Formula & Symmetry & System & Method & Result & lab value \\
\hline
BiIO$_4$ & #29 & Se-for-O substitution (SeO) (site 2 of 4), sublattice concentration 1/16 & LDA & calculated maximum gap around the Fermi energy 1.777 eV; calculated HOMO-LUMO gap 1.777 eV & undoped BiIO4 (orthorhombic, Pca21): optical gap = 3.13 eV (powder, indirect, Tauc plot, UV-vis diffuse reflectance) \\
Lu4SnGeTe2 & I-4 & - & HSE & volumetric mass density 6.240 g/cm3; mean nearest-neighbor separation 2.822 Å; a-axis length 6.664 Å; lattice parameter c 13.74 Å; mean nearest-neighbour (NN) distance of germanium for a coordination number of 4 2.723 Å; mean nearest-neighbour (NN) distance of tin for a coordination number of 4 2.906 Å & - \\
ordered Ge$_{0.2}$Si$_{0.8}$ & #141 & (001) face, slab thickness 6.8 Å, H-passivated & HSE & film thickness t between the outermost non-hydrogen atom centers 5.444 Å; minimum interatomic distance excluding H atoms 2.345 Å & - \\
Ti$_5$Co$_6$Ni & #71 & - & GGA-PBEsol & calculated energy gap 0.00 eV & - \\